DFT results

| Compound | Theory | Remark | Result |
|---|---|---|---|
| C on Se's site in free-standing monolayer MoSSe (Janus 2H) | r2SCAN+rVV10 | - | ground-state charge for electron chemical potential at midgap 0.00 e |
| substrate-free 1L 2H-MoS2 with one Sn adatom | dielectric-dependent range-separated hybrid r2SCAN | - | ground-state charge for electron chemical potential at midgap 1 e; most positive thermodynamically stable charge 2 e; lowest stable charge state 0.00 e |
| Nb on W's site beside N on S's site in free-standing monolayer 2H-WS2 | dielectric-dependent range-separated hybrid r2SCAN | - | ground-state charge for electron chemical potential at midgap -1 e; most positive thermodynamically stable charge 0.00 e; lowest stable charge state -2 e |
| free-standing GaSe monolayer with Sb at the Ga site | rev-vdW-DF2 | - | ground-state charge for electron chemical potential at midgap 0.00 e |
| F substituting for N in free-standing single-layer h-BN | dielectric-dependent range-separated hybrid r2SCAN | - | ground-state charge for electron chemical potential at midgap 0.00 e; most positive thermodynamically stable charge 2 e; lowest stable charge state -1 e |
| WSe2 (2H, freestanding monolayer, 2% biaxial compression) with Re in place of one W atom | dielectric-dependent range-separated hybrid r2SCAN | - | ground-state charge for electron chemical potential at midgap 1 e; most positive thermodynamically stable charge 1 e; lowest stable charge state -1 e |
| P_Se in free-standing puckered monolayer SnSe | dielectric-dependent range-separated hybrid r2SCAN | - | ground-state charge for electron chemical potential at midgap -1 e; most positive thermodynamically stable charge 1 e; lowest stable charge state -1 e |
| free-standing BiOCl monolayer with O at the Cl site | HSE06 hybrid DFT | - | ground-state charge for electron chemical potential at midgap -1 e; most positive thermodynamically stable charge 2 e; lowest stable charge state -1 e |
| substitutional defect W_Hf in an unsupported 1T-HfS2 sheet one monolayer thick | HSE06 hybrid DFT | - | ground-state charge for electron chemical potential at midgap 0.00 e; most positive thermodynamically stable charge 2 e; lowest stable charge state -1 e |
| intralayer interstitial H in free-standing monolayer MoTe2 (2H phase) | dielectric-dependent range-separated hybrid r2SCAN | - | ground-state charge for electron chemical potential at midgap 1 e; most positive thermodynamically stable charge 1 e; lowest stable charge state -1 e |
| lone H adatom on free-standing phosphorene-like (puckered) monolayer GeS | r2SCAN+rVV10 | - | ground-state charge for electron chemical potential at midgap 1 e |
| cobalt atom replacing selenium in a free-standing 2H-MoSe2 monolayer | HSE06 hybrid DFT | - | ground-state charge for electron chemical potential at midgap 0.00 e; most positive thermodynamically stable charge 1 e; lowest stable charge state -1 e |
| substitutional defect Au_Pt in an unsupported 1T-PtSe2 sheet one monolayer thick | r2SCAN+rVV10 | - | ground-state charge for electron chemical potential at midgap 0.00 e |
| N on Se's site in free-standing monolayer GeSe (puckered) | r2SCAN+rVV10 | - | ground-state charge for electron chemical potential at midgap -1 e |
| an adatom of Au on free-standing monolayer 1T-SnSe2 | HSE06 hybrid DFT | - | ground-state charge for electron chemical potential at midgap 1 e; most positive thermodynamically stable charge 1 e; lowest stable charge state 0.00 e |
| substrate-free 1L 2H-WTe2 with one Te adatom | dielectric-dependent range-separated hybrid r2SCAN | a charge is only barely stable | ground-state charge for electron chemical potential at midgap 0.00 e; most positive thermodynamically stable charge 0.00 e; lowest stable charge state -1 e |
| free-standing InSe monolayer with Ga at the In site | HSE06 hybrid DFT | - | ground-state charge for electron chemical potential at midgap 0.00 e; exclusively stable charge state 0.00 e |
| substitutional defect Te_S in an unsupported 1T-ZrS2 sheet one monolayer thick | rev-vdW-DF2 | - | ground-state charge for electron chemical potential at midgap 0.00 e |
| vacancy of Sb beside a vacancy of Sb in free-standing monolayer antimonene (buckled honeycomb) | r2SCAN+rVV10 | - | ground-state charge for electron chemical potential at midgap 0.00 e |